compound; symmetry; theory; remark; result
monoclinic Hf2PoBr6; C2/m; r2SCAN+rVV10; the crystal is unstable; energy change ΔE on giving off solid Br 1.82 eV atom⁻¹
trigonal Mg2ThBr6; P3m1; r2SCAN+rVV10; -; "energy change ΔE on giving off solid Br 2.47 eV atom⁻¹; mass fraction released as Br in the first step 21.0 %"
Tl2TiBr6; P21/c; r2SCAN+rVV10; -; "energy change ΔE on giving off solid Br 1.36 eV atom⁻¹; mass fraction released as Br in the first step 8.5 %"